Simulation summary

C12H8Cl2CoN4S2 (P-1) | r2SCAN+rVV10 | net magnetization 0.032 T
PuKRb2F6 (P21/c, no. 14) | r2SCAN+U | net magnetization 0.28 T
V3Co4B7 (Cmcm) | r2SCAN | net magnetization 0.32 T | P(EF) -8 %
MnMg2SrN4 (Pmn21, no. 31) | r2SCAN | net magnetization 0.11 T | P(EF) 100 %